Relaxed structures from a DFT study of a Ge dangling bond (backed by two Si and one Ge) near the interface of SiO2 on relaxed Si0.5Ge0.5(001)

They can include metastable forms and reference structures, such as a clean host or a free molecule. Learned potentials proposed many of the starting structures, and made any amorphous part.

A reaction's end (Ge47H7NO72Si89), relaxed in HSE06:
216
Lattice="11.1006 0 0 0 11.1006 0 0.0499 0.6202 30.3851" pbc="T T T"
H 2.052 9.765 0.008
O 10.334 5.552 0.156
H 1.444 10.164 0.183
O 10.892 0.439 0.381
O 5.522 9.227 0.435
Ge 6.738 1.171 0.528
Ge 1.683 7.149 0.463
O 3.743 11.087 0.59
Si 0.97 1.489 0.822
Si 4.704 4.775 0.769
Si 6.618 6.294 0.806
Si 9.947 10.273 0.826
Si 9.482 4.439 0.968
Si 5.903 8.325 1.756
Si 2.751 0.365 1.859
Ge 5.674 2.915 1.936
Ge 0.176 8.566 1.908
Si 2.858 5.69 1.961
Si 8.261 0.145 2.087
Ge 10.994 3.053 2.145
Si 8.198 5.663 2.393
Ge 4.235 7.209 3.246
Ge 4.145 1.627 3.339
Si 1.561 9.916 3.314
Si 1.459 4.373 3.388
Ge 9.768 7.207 3.361
Si 7 9.752 3.357
Ge 9.617 1.572 3.488
Si 6.937 4.167 3.59
Ge 0.059 0.126 4.719
Si 2.869 8.552 4.726
Ge 5.54 11.194 4.678
Si 2.807 3.004 4.772
Ge 0.036 5.737 4.757
Ge 5.51 5.691 4.758
Si 8.399 8.531 4.8
Si 8.339 2.921 4.953
Ge 1.448 1.559 6.131
Ge 1.476 7.142 6.124
Ge 7.008 7.081 6.126
Si 4.173 9.89 6.149
Ge 6.944 1.465 6.187
Si 4.123 4.359 6.185
Si 9.742 4.356 6.185
Si 9.747 9.897 6.163
Ge 0.053 2.977 7.54
Ge 5.56 2.964 7.534
Si 8.353 5.69 7.546
Ge 0.053 8.535 7.543
Ge 5.6 8.528 7.512
Si 2.804 11.243 7.528
Si 2.774 5.713 7.551
Si 8.362 11.215 7.555
Ge 4.145 1.558 8.933
Ge 9.721 1.555 8.916
Si 1.438 4.341 8.937
Si 6.997 4.319 8.921
Ge 4.166 7.121 8.904
Ge 9.708 7.113 8.923
Si 1.458 9.894 8.939
Si 6.997 9.874 8.928
Si 2.801 2.988 10.31
Si 8.368 2.964 10.298
Ge 5.568 5.692 10.289
Ge 11.105 5.675 10.312
Si 2.815 8.519 10.311
Si 8.332 8.52 10.303
Ge 0.042 11.254 10.326
Ge 5.592 11.252 10.311
Ge 1.457 1.597 11.724
Ge 7.015 1.582 11.711
Si 4.156 4.344 11.688
Si 9.701 4.31 11.707
Ge 1.445 7.076 11.685
Ge 6.969 7.109 11.696
Si 4.18 9.884 11.683
Si 9.692 9.878 11.662
Ge 11.077 8.483 13.01
Ge 0.035 3.008 13.137
Ge 5.607 3.05 13.076
Si 2.779 5.646 13.1
Si 8.32 5.67 13.051
Ge 5.542 8.51 13.105
Si 8.377 11.242 13.075
Si 2.854 11.263 13.053
Si 1.398 9.885 14.288
Ge 4.261 1.585 14.442
Ge 9.712 7.006 14.429
Si 7.032 9.85 14.43
Ge 9.706 1.579 14.493
Si 6.944 4.448 14.529
Ge 4.073 7.093 14.489
Si 1.457 4.326 14.585
Si 2.619 8.523 15.749
Si 8.322 3.036 15.824
Si 8.385 8.466 15.779
Ge 0.087 11.219 15.783
Ge 5.715 11.246 15.825
Si 2.825 2.869 15.907
Ge 0.052 5.746 15.983
Ge 5.517 5.836 15.974
Ge 3.748 10.261 16.876
Si 2.013 0.853 16.984
Si 10.189 9.412 16.961
Si 0.826 7.761 17.114
Si 7.126 1.568 17.172
Ge 9.824 4.157 17.344
Si 4.215 4.261 17.255
Si 6.956 7.317 17.275
H 10.812 3.084 17.823
O 8.342 0.928 18.098
O 7.652 6.205 18.224
O 6.371 8.452 18.319
H 3.938 9.88 18.338
Si 5.48 2.637 18.421
O 3.27 5.072 18.372
O 9.783 9.849 18.5
O 1.822 0.754 18.643
O 4.315 1.556 18.83
O 1.036 7.661 18.764
Si 8.798 5.458 19.076
Si 8.895 10.996 19.209
O 0.87 5.195 19.532
Si 2.879 1.556 19.571
O 2.22 3.01 19.636
Si 2.352 4.588 19.618
O 9.825 6.595 19.627
O 6.144 3.12 19.817
Si 0.321 6.685 19.84
Si 6.535 9.085 19.8
O 7.579 10.31 19.86
O 9.832 0.66 20.306
O 5.089 9.613 20.335
O 8.085 4.774 20.367
Si 6.65 4.217 20.868
O 5.531 5.379 20.936
O 7.035 7.959 20.868
O 2.954 5.013 21.044
O 3.144 1.037 21.061
O 3.874 7.425 21.125
O 0.655 7.121 21.354
Si 4.161 5.906 21.589
Si 4.302 8.915 21.575
Si 10.4 11.395 21.784
O 3.007 9.743 22.038
O 9.932 9.871 22.004
O 0.898 11.427 22.053
Si 2.495 11.269 22.246
O 6.808 3.479 22.282
Si 6.811 7.96 22.474
O 5.406 8.735 22.769
O 9.709 1.254 22.87
Si 0.509 6.888 22.941
O 6.796 6.46 23.05
O 4.15 5.786 23.2
O 7.993 8.685 23.243
O 10.983 5.448 23.305
Si 9.524 9.101 23.349
O 10.585 7.937 23.582
O 3.039 0.647 23.691
O 1.926 7.053 23.682
Si 6.479 3.057 23.798
O 5.076 2.283 23.915
Si 9.185 1.962 24.215
O 9.683 3.468 24.158
O 7.577 1.981 24.276
Si 3.171 6.313 24.378
Si 10.037 4.971 24.523
Si 7.109 5.92 24.546
O 9.543 10.031 24.629
Si 3.999 1.418 24.746
O 6.504 4.42 24.691
O 8.708 5.866 24.694
O 2.718 5.047 25.253
O 3.918 7.379 25.328
O 9.721 1.276 25.578
O 3.085 2.466 25.554
O 6.493 6.971 25.619
O 4.707 11.54 25.842
O 10.808 5.029 25.93
Si 10.099 10.836 25.867
O 0.609 10.685 25.964
Si 3.111 3.888 26.294
Si 5.162 7.57 26.343
O 5.223 9.13 26.78
O 4.529 4.185 27.002
Si 4.492 10.546 27.118
O 9.428 10.229 27.21
O 2.89 10.321 27.241
Si 1.402 10.895 27.36
O 2.061 3.838 27.49
Si 10.532 4.974 27.509
O 1.305 1.348 27.732
O 4.945 6.693 27.686
O 9.034 5.484 27.859
O 10.738 3.464 28.09
Si 5.103 5.147 28.159
O 0.482 5.995 28.206
Si 1.121 2.831 28.303
O 6.637 4.679 28.334
O 0.599 10.048 28.475
Si 10.124 9.663 28.557
O 4.995 11.136 28.558
O 10.129 8.07 28.752
H 2.936 8.556 28.929
Si 7.922 5.358 29.023
Si 0.069 6.997 29.407
O 4.358 5.017 29.587
H 7.568 2.308 29.715
O 7.413 6.765 29.69
O 1.561 2.83 29.847
O 9.366 10.335 29.806
N 3.064 8.66 29.925
O 8.533 4.416 30.208
H 4.004 8.379 30.158
Si 5.149 11.288 30.196
